C$_3$Ti$_2$V$_2$ [R3m, No. 160], at a pressure of 12 GPa | DFT-PBEsol | density of states within about 0.2 eV of the Fermi level: 0.460 states/eV per atom
GaPdU [P$\bar{6}$2m, No. 189] | DFT-PBEsol | density of states within about 0.2 eV of the Fermi level: 1.822 states/eV per atom | spin polarisation near the Fermi level: 69.32 % | largest spin moment on one atom: 1.822 μB
C$_3$NbTaV$_2$ [R3m, No. 160] | HSE12s | density of states within about 0.2 eV of the Fermi level: 0.370 states/eV per atom
Au$_3$Co$_2$Cu$_3$ [P2/m, No. 10] | vdW-DF-cx | density of states within about 0.2 eV of the Fermi level: 0.798 states/eV per atom | spin polarisation near the Fermi level: -63.99 % | largest spin moment on one atom: 1.718 μB
layered perovskite O$_4$Sr$_2$V, +1.5% biaxial strain parallel to (001) | mBEEF | density of states within about 0.2 eV of the Fermi level: 0.373 states/eV per atom | spin polarisation near the Fermi level: 99.96 % | largest spin moment on one atom: 1.056 μB
CoCu$_6$Pt [P4/mmm, No. 123] | DFT (r2SCAN) | density of states within about 0.2 eV of the Fermi level: 0.371 states/eV per atom | spin polarisation near the Fermi level: -25.32 % | largest spin moment on one atom: 1.812 μB
Pd$_2$W$_3$ [I4/mmm, No. 139], in the unit cell of Nb$_3$Pd$_2$ | PBEsol+SOC | density of states within about 0.2 eV of the Fermi level: 0.815 states/eV per atom
N$_3$Zr$_4$ [R3m, No. 160], -1.6% biaxial strain parallel to (0001) | DFT (LDA) (remark: doubtful: the average over energy may be far from the value at the Fermi level itself, and can even change the other way) | density of states within about 0.2 eV of the Fermi level: 0.589 states/eV per atom